Compound; Symmetry; Functional; ΔH_f [eV/atom]; experiment
Mg2MnTiN4; P2/m; DFT-r2SCAN; -1.19; -
MgIn4Ga4; I4/mmm; DFT-r2SCAN; 0.06; -
CaNiPdAs2; I-4m2; DFT-r2SCAN; -0.72; -
GaNbO4; I-4; r2SCAN+rVV10; -2.42; -
FrAlSe2; C2/c; r2SCAN+rVV10; -1.36; -
Ru2VGe; P4/mmm; DFT-r2SCAN; -0.34; -
Zr4Nb2C3S3; C2/c; DFT-r2SCAN; -1.35; -
Ba6Pt3Bi; P2_1/m; DFT-r2SCAN; -0.86; -
CaLaCuS3; Pnma; DFT-r2SCAN; -1.93; -
ScPd2Cu; Fm-3m; DFT-r2SCAN; -0.64; -
IrCu7Zn3; Cm; DFT-r2SCAN; 0.00; -
Mg6ZnGa; I4/mmm; DFT-r2SCAN; -0.04; -
Ti7NbN8; Fm-3m; DFT-r2SCAN; -1.84; -
BaTiTe3; P6_3/mmc; r2SCAN+rVV10; -1.28; -
Sc2FeAl3; P6_3/mmc; DFT-r2SCAN; -0.46; -
Y4AuCSb; Cmcm; DFT-r2SCAN; -0.83; -
SrLaPt2P2; P-3m1; DFT-r2SCAN; -1.41; -
YMgAg4Al2; R-3m; DFT-r2SCAN; -0.22; -
UO2Br2·3H2O; P21/c; r2SCAN+rVV10; -1.55; UO2Br2(H2O)3 (phase not stated): formation enthalpy = -2058 kJ/mol, or -1.5236 eV/atom (298.15 K, solution calorimetry)
V3InC; Cmcm; DFT-r2SCAN; -0.28; -
cotunnite-type SnCl2; -; r2SCAN+rVV10; -1.22; formation enthalpy = -81.1 kcal/mol (291 K)
UIrSn; P-62m; DFT-r2SCAN; -0.66; -
PrCo2Ga; P2/m; DFT-r2SCAN; -0.11; -
Mg2Ag9Ga; P4/mmm; DFT-r2SCAN; -0.08; -
KNiAu3(CN)6; P312; DFT-r2SCAN; 0.13; -
Cs2ScPu3O12; C2/m; r2SCAN+U; -2.66; -
BaZnF4; Pnma; DFT-r2SCAN; -3.40; -
Sc3Co8Ga; R3m; DFT-r2SCAN; -0.25; -
CsV2MoO8; P-1; r2SCAN+U; -2.27; -
MoMnAlC; P-3m1; DFT-r2SCAN; -0.19; -
YCuSnS3; Cmcm; DFT-r2SCAN; -1.19; -
Nb2GeC MAX phase; P63/mmc; DFT-r2SCAN; -0.60; -